formula  case  functional  remark  ΔE_HOMO relative to the polar Pca2_1 phase, aligned at the anions [eV]  conduction band minimum relative to that of the polar Pca21 phase (aligned at the anions) [eV]
centrosymmetric tetragonal P42/nmc HfO2 with Se on 3.12% of the anion positions  stress-free, Hf32O62Se2 cell  HSE06 on r2SCAN+rVV10 geometries  not checked against measurements; the tetragonal cell is distorted, and is tetragonal only on average  -0.47  0.01
antipolar o-ZrO2 (Pbca) with 6.25% of cation sites occupied by Sr and 12.5% by Ta  stress-free, one quasi-random Zr26Ta4Sr2O64 cell  HSE06 on r2SCAN+rVV10 geometries  not checked against measurements  0.37  -0.18